lanthanum bismuth tantalum oxide LaBi2TaO7 [Imma] | r2SCAN shifted to the HSE06 gap | RI at 589 nm (along a) 2.48 | n_b(589 nm) 2.45 | refractive index n in the crystallographic c direction at λ = 589 nm 2.41